r2SCAN molecular dynamics run on tungsten diselenide (WSe2), primary knock-on selenium atom, 2H polytype, 3-fold W-coordinated, 150-atom supercell at 0 K, r2SCAN+rVV10 lattice constants, recoil along [-0.18 -0.82 1 0.12], 50° from the nearest bond direction, impact parameter 0.8 Å to the W atom 4.1 Å ahead (remark: not checked against measurements; from the kinematics of one head-on collision with a free atom) finished: minimum incident Xe ion energy to transfer the threshold displacement energy (any surviving defect) = 52.3 eV, electron beam energy threshold for any lasting displacement damage = 927 keV